Calculated properties

Crystal; Symmetry; System; Method; Minimum optical phonon frequency ω_min at the Γ point (imaginary modes negative) [1/cm]
LaSO; Cmce; -1.5% uniaxial strain along [100]; r2SCAN meta-GGA; 109.8
In₃P₂As; P3m1, #156; -1.5% biaxial strain in the (0001) plane; DFT-LDA; 41.31